Al$_2$InGa$_3$N$_6$ (space group #12) was studied in DFT-PBE, where its density equals 6.456 g/cm³, its mean distance to the nearest neighbour equals 2.067 Å, its lattice constant a equals 5.258 Å, its lattice constant b equals 9.148 Å, its lattice constant c equals 5.238 Å and its β of the conventional cell equals 109.4 °. Within r2SCAN+rVV10, HfPt2Se5Te (space group Cm) (remark: doubtful: it includes the strain energy of another functional's geometry) is found to have an energy of formation of -0.7 eV per atom. Within optB88-vdW, WAlAs (space group #107) is found to have a density of states within about 0.2 eV of the Fermi level of 0.150 states/eV per atom and a mean Fermi velocity of 4.189 10⁵ m/s. Within DFT-PBE, neutral Al on the Sb site (Al$_{\mathrm{Sb}}$) in In$_2$Al$_2$As$_3$Sb (space group #160) (32-atom cell, μ$_i$ = μ$_i$(pure element)) (remark: doubtful: it includes the strain energy of another functional's geometry) is found to have a defect formation energy of 0.7 eV. Within DFT-PBEsol, hexagonal-diamond Ge(11$\bar{2}$0) surface (10.0 Å slab, dangling bonds saturated with H) is found to have an electron affinity of 3.4 eV. In$_2$AlGaS$_6$ (space group #146) was studied in PET-MAD-S 1.6+D3(BJ) (machine-learned potential), where its volume equals 20 Å³ per atom. Si$_2$GeO$_6$ (space group #5) was studied in DFT-PBE, where its energy of mixing from GeO2 and SiO2 in the P3221 structure equals 11.64 meV/atom. Sr2PbO4-type Cd$_2$SnO$_4$(010) surface (film 14.9 angstroms in thickness) was studied in DFT-PBEsol, where its mean distance to the nearest neighbour equals 2.115 Å, its distance between the film's outermost nuclei equals 13.63 Å and its shortest distance between two atoms equals 2.050 Å.